First-principles data

compound & system & theory & remark & q for all E$_F$ within the Ge band gap [e] \\
\hline
interstitial H near the interface of GeO2 on Ge(001) & 0.3 Å into the amorphous GeO2 from interface 2, bonded to 1 O at charge +1, bonded to 1 O at charge -1 & HISS & one site in one model; shallow levels aren't counted & 1 \\